Calculated properties

ZrSn4S10 in P-3m1, trigonal; GLLB-SC; hole conductivity effective mass (directional harmonic mean) 1.156 mₑ
Mg3Cd3Zn2O8 in Pmm2, +3% biaxial strain in the (001) plane, other dimensions held; r2SCAN meta-GGA; hole conductivity effective mass (directional harmonic mean) 3.104 mₑ; E_strain 20.04 meV atom⁻¹; ⟨σ_∥⟩ (tension positive) 9.456 GPa
Sc2InAlN4 in P2/m; PW91 (remark: doubtful); hole conductivity effective mass (directional harmonic mean) 0.465 mₑ
Zn2GeSiN4 in Pc, -0.5% biaxial strain in the (100) plane; GGA-PBE; hole conductivity effective mass (directional harmonic mean) 0.697 mₑ; E_strain 0.877 meV atom⁻¹; ⟨σ_∥⟩ (tension positive) -2.011 GPa